First-principles data

Task: estimate the DFT (r2SCAN) result for a (100) slab of NiPtFe<sub>2</sub> in I4/mmm, no. 139 (7.3 Å film).
Answer: net magnetic moment μ 1.85 Bohr magnetons per atom

Q: What does hybrid DFT (HSE06) give for W substituting for Mo in Ru<sub>5</sub>Mo in Amm2, no. 38 (1 in 6)?
A: The DOS near E<sub>F</sub> (about ±0.4 eV) is 0.659 states/eV per atom.